Calculations on Al2 Mn1 Ni1 (space group P4/mmm) with r²SCAN yield a mass density of 5.48 g/cm3, an energy relative to competing phases of 9 meV per atom, an atomisation energy per atom of 4.26 eV atom⁻¹ and a Fermi-level density of states of 0.46 per eV per atom.

Calculations on O12 Pb3 Ti4 (space group R-3) with PBEsol yield a mass density of 6.47 g/cm3 and an energy relative to competing phases of 29 meV per atom.

With r²SCAN, we obtain for Al2 C5 Ti6 (space group R-3m) a mass density of 4.30 g/cm3, an energy relative to competing phases of 41 meV per atom, an atomisation energy per atom of 6.48 eV atom⁻¹ and a Fermi-level density of states of 0.28 per eV per atom.

Calculations on Eu4 Hf13 N21 (space group P3) with r²SCAN yield a mass density of 10.05 g/cm3, an energy relative to competing phases of 133 meV per atom, an atomisation energy per atom of 6.74 eV atom⁻¹ and a Fermi-level density of states of 0.37 per eV per atom.

Calculations on Ag2Cu2MgCdSi2Te8 (space group P1) with r2SCAN+rVV10 yield a mass density of 5.55 g/cm3, an energy relative to competing phases of 14 meV per atom and an atomisation energy per atom of 3.22 eV atom⁻¹.

With r²SCAN, we obtain for Sr3AsBr3 (space group Pm-3m) a mass density of 3.92 g/cm3, an energy relative to competing phases of -16 meV per atom and an atomisation energy per atom of 3.86 eV atom⁻¹.

With r2SCAN+rVV10, we obtain for Mg1 O6 Sb2 (space group P-31m) a mass density of 5.82 g/cm3 and an atomisation energy per atom of 4.63 eV atom⁻¹. Experiment gives Mg1 O6 Sb2 (byströmite, P42/mnm) a density of 5.99 g/cm³ (calculated from X-ray cell).

Calculations on LaTi3VN5 (space group Pmmn) with r²SCAN yield a mass density of 6.14 g/cm3, an energy relative to competing phases of 83 meV per atom, an atomisation energy per atom of 6.33 eV atom⁻¹ and a Fermi-level density of states of 0.37 per eV per atom.